First-principles data

Q: What does r2SCAN meta-GGA give for a (001)-oriented surface of SC16 gallium arsenide (3.5 Å thin film)?
A: The conduction band minimum below the vacuum level is 3.8 eV.
In the lab, GaAs (cubic, F-43m) shows an electron affinity of 4.07 eV.

Q: What does TASK give for Ni1 Pt2 Si3 Ti3 (space group P3m1)?
A: The theoretical maximum bandgap in the neighbourhood of the Fermi energy is 1.149 eV and the theoretical E_LUMO − E_HOMO is 1.149 eV.

Task: estimate the DFT-LDA result for the (10-10) surface of Y3RuIn3Ge2 (space group P-62m) (18.8 Å film) (remark: doubtful: it includes the strain energy of another functional's geometry).
Answer: γ_surf 1.3 J/m²

Task: estimate the HSE06 hybrid DFT result for a S atom occupying a N lattice site (SN) (site 2 of 4) in Al3 Ga1 In2 N6 (space group R3) (1 out of 24).
Answer: theoretical maximum bandgap in the neighbourhood of the Fermi energy 2.489 eV and theoretical E_LUMO − E_HOMO 0.000 eV

Q: What does mBEEF give for a (110)-oriented surface of Ag1 Ga1 Pd2 (space group P4/mmm) (4.1 Å thin film)?
A: The theoretical band-gap energy is 0.0 eV.

Task: estimate the r2SCAN meta-GGA result for a (11-20)-oriented surface of F6 Hg1 K1 Li1 (space group P312) (8.1 Å thin film).
Answer: mean NN distance 1.978 angstrom, slab thickness between the outermost nuclei 7.477 angstrom and shortest nearest-neighbor distance 1.776 angstrom

Task: estimate the r2SCAN meta-GGA result for C substituting for N (site 2 of 2) in Ti4N3 (space group I4/mmm) (6.67% C).
Answer: unit-cell parameter a 4.214 angstrom, c-axis lattice parameter 8.517 angstrom, avg. dopant–NN distance (6 neighbors) 2.115 angstrom and ΔV_atom/V_atom 0.485 %

Task: estimate the GGA-PBEsol result for neutral antisite Mg on the Nb sublattice (MgNb) (6-fold site) in Mg2 Nb2 O7 (space group P-1) (44 atoms/cell).
Answer: net spin magnetisation per cell 3 Bohr magnetons and largest local spin magnetic moment μ_spin 1.083 Bohr magnetons

Q: What does GGA-PBEsol give for a Zr atom occupying a Ba lattice site (ZrBa) (7-fold site) in Ba3 Ga1 Zn3 (space group P-1) (1 out of 12)?
A: The substitution energy is 1.4 eV.

Q: What does rev-vdW-DF2 give for neutral antisite Hf on the Y sublattice (HfY) (site 1 of 2) in Ca1 Hf1 P4 Y2 (space group P2/m) (32 atoms/cell)?
A: The N(E) within ~0.4 eV of EF is 0.163 states/eV per atom.

Task: estimate the PET-MAD-S 1.6 (machine-learned potential) result for Ca2 Cu1 La1 (space group P4mm).
Answer: lowest optical phonon frequency at Γ (imaginary shown as negative) 69.62 cm⁻¹

Q: What does r2SCAN+SOC give for Al2 Ga3 Y1 (space group P-3m1)?
A: The N(E) within ~0.2 eV of EF is 0.195 states/eV per atom.

Task: estimate the GGA-PBEsol result for a vanadium atom occupying a Cu lattice site in delafossite LaCuO2 (space group R-3m) (1 out of 8).
Answer: net spin magnetisation per cell 2 Bohr magnetons

Task: estimate the r2SCAN+D3(BJ)-ATM result for Ag1 Au4 Cu3 Sn4 (space group C2/m).
Answer: N(E) within ~0.4 eV of EF 0.288 states/eV per atom

Task: estimate the HSE06 hybrid DFT result for a Bi atom occupying a Hg lattice site (BiHg) in ordered Mg0.75Hg0.25Se (space group Pmn2_1) (1 out of 4).
Answer: unit-cell parameter a 8.555 angstrom, b lattice parameter 7.422 angstrom, c-axis lattice parameter 6.967 angstrom, avg. dopant–NN distance (4 neighbors) 2.958 angstrom and ΔV_atom/V_atom 1.989 %

Q: What does r2SCAN+rVV10 give for a (100)-oriented surface of F1 Lu1 O3 Se1 (space group P2_1/m) (8.5 Å thin film)?
A: The γ_surf is 0.6 J/m².

Q: What does PBEsol+DMFT give for Cr2 W1 (space group I4/mmm)?
A: The largest screened d-shell local moment in the paramagnetic phase is 0.148 Bohr magnetons, the maximum equal-time d-shell moment is 1.888 Bohr magnetons and the quasiparticle mass enhancement 1/Z is 1.183.

Task: estimate the PBEsol+DMFT result for Ag3 Nb1 Se2 Te2 (space group Cmm2).
Answer: largest screened d-shell local moment in the paramagnetic phase 0.000 Bohr magnetons and maximum equal-time d-shell moment 1.700 Bohr magnetons

Task: estimate the WC result for Ti substituting for Hf (site 1 of 2) in Hf4C2SbAs (space group P-6m2) (1 in 16).
Answer: N(E) within ~0.4 eV of EF 0.432 states/eV per atom

Q: What does HSE06 hybrid DFT give for B1 La1 Mn2 Si2 (space group P4/mmm)?
A: The N(E) within ~0.4 eV of EF is 0.229 states/eV per atom.

Q: What does GGA-PBEsol give for substitutional Sb (SbCr) (14-fold site) in chromium (Cr) (space group Pm-3n) (1 out of 32)?
A: The substitution energy is 1.3 eV.

Task: estimate the PET-OMat-S (machine-learned potential) result for neutral antisite Cu on the Ti sublattice (CuTi) in Al1 Cu1 Fe1 Ti1 (space group F-43m) (32-atom supercell, referenced to the pure elements).
Answer: formation enthalpy 0.9 eV

Q: What does GGA-PBEsol give for a neutral Ta-on-Ti antisite in Ta2TiO6 (space group P42/mnm) (36-atom cell, from the pure elements) (remark: doubtful)?
A: The formation enthalpy is 1.4 eV.

Task: estimate the r2SCAN meta-GGA result for Al1 Sn2 Ti5 (space group I4/mcm).
Answer: atomic volume 18 Å³/atom

Task: estimate the r2SCAN meta-GGA result for Pt substituting for Co in Co2FeAl (space group Fm-3m) (1 in 16) (remark: doubtful).
Answer: N(E) within ~0.4 eV of EF 0.270 states/eV per atom and spin polarisation near the Fermi level 28.10 %

Task: estimate the r2SCAN meta-GGA result for a (010)-oriented surface of Ag1 Cd1 In1 S3 (space group Cm) (8.1 Å thin film).
Answer: theoretical direct band gap 1.685 eV

Task: estimate the PBEsol+SOC result for a (001)-oriented surface of Pt1 U1 (space group Cmcm) (4.0 Å thin film).
Answer: γ_surf 1.7 J/m²

Task: estimate the AM05 result for a (110)-oriented surface of Cd2 O1 S1 (space group Cmc2_1) (10.5 Å thin film) (remark: doubtful: it includes the strain energy of another functional's geometry).
Answer: γ_surf 0.6 J/m²

Q: What does HISS give for a (110)-oriented surface of Au1 Bi1 Pd2 (space group Fm-3m) (4.6 Å thin film)?
A: The theoretical band-gap energy is 0.0 eV.

Q: What does r2SCAN meta-GGA give for the (110) surface of GaAlNAs (space group P2221) (7.1 Å film)?
A: The γ_surf is 0.4 J/m².

Q: What does TM give for neutral antisite Ga on the Sn sublattice (GaSn) in Ag2 Ga1 Se4 Sn1 (space group I-4) (40-atom supercell, referenced to the pure elements) (remark: doubtful: it includes the strain energy of another functional's geometry)?
A: The formation enthalpy is -0.9 eV.

Q: What does r2SCAN meta-GGA give for a (101)-oriented surface of Au2 Cu1 Sc3 (space group P4/mmm) (6.3 Å thin film)?
A: The γ_surf is 1.5 J/m².